First-principles data

formula  system  theory  remark  result
attack of H₂O₂ on the oxidized germanium nitride surface model GeF₃-NH₂ in water that cleaves Ge–N and leaves O–O intact  3 further explicit waters, etchant at 1 mol/L, associative path  PBE0-D3(BJ)/SMD//B3LYP-D4  this method missed its lab check; in ωB97M-V/SMD it lies below a neighboring minimum, so is no barrier from that side  TS3 free energy referenced to the free reactants (H transfer, 25 °C) -6.3 kJ mol⁻¹
aqueous reaction of H₃PO₄ with WO₂(OH)-NHWO₂OH (a model cluster for the oxidised surface of tungsten nitride) that breaks the W–N bond  3 further explicit waters, etchant at 1 mol/L, a path on which the metal first binds the new group  LC-ωPBE-D3(BJ)/SMD//B3LYP-D4  this method missed its lab check; the vibrations don't confirm a saddle; includes the metal's uptake of water; the metal may hold too few waters; forms with a further bridge, which can be much lower, were left out  TS3 free energy vs. free reactants (W-N bond rupture, 25 °C) -42.6 kJ mol⁻¹